When Sc4CoPd3Sb4 (space group P-43m) is calculated with r2SCAN (remark: the magnetic order is undecided), the largest atomic moment is 0.49 μB, the magnetisation is 0.02 T, the size of the spin polarisation at Fermi level is 55 % and the lead of parallel spins over the best other order is 3 meV per magnetic atom. We ran r2SCAN on MgNpTiO6 (space group P-31c, No. 163) and found that its largest atomic moment is 1.04 μB, its magnetisation is 0.00 T and its lead of parallel spins over the best other order is -1.6 meV per magnetic atom. We ran r2SCAN on Li6MnN4 (space group P-43m, No. 215) and found that its largest atomic moment is 0.86 μB, its magnetisation is 0.11 T, its size of the spin polarisation at Fermi level is 100 % and its lead of parallel spins over the best other order is 31 meV per magnetic atom. We ran r2SCAN on HgNiO3 (space group R-3c) and found that its largest atomic moment is 0.41 μB, its magnetisation is 0.00 T, its size of the spin polarisation at Fermi level is 99 % and its lead of parallel spins over the best other order is 4 meV per magnetic atom. When Cu2Hg2SnO5 (space group P1, No. 1) is calculated with r2SCAN+rVV10, the largest atomic moment is 0.59 μB, the size of the spin polarisation at Fermi level is 2 % and the lead of parallel spins over the best other order is -55 meV per magnetic atom. When MnScAlSe4 (space group P3m1, No. 156) is calculated with r2SCAN+rVV10, the largest atomic moment is 4.07 μB, the magnetisation is 0.00 T and the lead of parallel spins over the best other order is -89.1 meV per magnetic atom. When TlFeTe2 (space group C2/m, No. 12) is calculated with r2SCAN+rVV10, the largest atomic moment is 3.23 μB, the magnetisation is 0.00 T and the lead of parallel spins over the best other order is -298.7 meV per magnetic atom. We ran r2SCAN on LiFeTe2 (space group P-3m1, No. 164) and found that its largest atomic moment is 3.54 μB, its magnetisation is 0.00 T, its size of the spin polarisation at Fermi level is 0.00 % and its lead of parallel spins over the best other order is -116 meV per magnetic atom. We ran r2SCAN on Co2CrSi (space group Fm-3m) and found that its largest atomic moment is 2.05 μB, its magnetisation is 1.07 T, its size of the spin polarisation at Fermi level is 100 % and its lead of parallel spins over the best other order is 110 meV per magnetic atom. When TiTaF7 (space group C2221, No. 20) is calculated with r2SCAN+U+rVV10 (remark: the magnetic order is undecided), the largest atomic moment is 1.25 μB, the magnetisation is 0.19 T and the lead of parallel spins over the best other order is 0.0 meV per magnetic atom. When CoRu2O4 (space group Fd-3m, No. 227) is calculated with r2SCAN+U (remark: the magnetic order is undecided), the largest atomic moment is 2.44 μB, the magnetisation is 0.30 T, the size of the spin polarisation at Fermi level is 100 % and the lead of parallel spins over the best other order is -8 meV per magnetic atom. When Mg2AuF6 (space group P42/mnm, No. 136) is calculated with r2SCAN, the largest atomic moment is 0.59 μB, the magnetisation is 0.00 T and the lead of parallel spins over the best other order is -11 meV per magnetic atom. We ran r2SCAN on MnZr2S4 (space group Fd-3m) and found that its largest atomic moment is 4.00 μB, its magnetisation is 0.32 T, its size of the spin polarisation at Fermi level is 16 % and its lead of parallel spins over the best other order is 15 meV per magnetic atom. We ran r2SCAN on BaNiTe3 (space group P-1, No. 2) (remark: the magnetic order is undecided) and found that its largest atomic moment is 0.99 μB, its magnetisation is 0.08 T, its size of the spin polarisation at Fermi level is 74 % and its lead of parallel spins over the best other order is 0.0 meV per magnetic atom. When Zn2MnSnO6 (space group P2221) is calculated with r2SCAN+U+rVV10, the largest atomic moment is 2.67 μB, the magnetisation is 0.00 T and the lead of parallel spins over the best other order is -2 meV per magnetic atom. When CaMn3Ge (space group Cm, No. 8) is calculated with r2SCAN (remark: the magnetic order is undecided), the largest atomic moment is 3.89 μB, the magnetisation is 0.00 T, the size of the spin polarisation at Fermi level is 0.00 % and the lead of parallel spins over the best other order is -178 meV per magnetic atom.